{"formula": "Mn solute occupying a host-atom site in the Σ5 (210)/[001] symmetric tilt GB of fcc Cu", "case": "0 K tensile test normal to the GB at fixed cross section, one Mn solute per 0.14 nm² of GB, bicrystal model with 30 sites, 3.6 Å smallest width and 12 Å GB spacing, elongation relative to the clean bicrystal, tension positive", "xc": "PBEsol", "normal stress at 0% strain [GPa]": -2.9, "normal stress at 3% strain [GPa]": 2.8, "normal stress at 6% strain [GPa]": 7.7, "normal stress at 9% strain [GPa]": 11.8, "normal stress at 12% strain [GPa]": 15.1, "normal stress at 15% strain [GPa]": 17.7}